RbTe9 in C2, no spin | r2SCAN+rVV10 | formation energy -0.11 eV/atom